With DFT (r2SCAN), we obtain for ScNi2Rh (P4/mmm, #123) a n(Sc 3d) per atom summed over filled states of 2.0, a scandium 3d band centre (filled states only, Fermi level at zero) of -2.50 eV, a n(Ni 3d) per atom summed over filled states of 8.8, a nickel 3d band centre (filled states only, Fermi level at zero) of -1.79 eV, a n(Rh 4d) per atom summed over filled states of 8.4 and a rhodium 4d band centre (filled states only, Fermi level at zero) of -2.55 eV.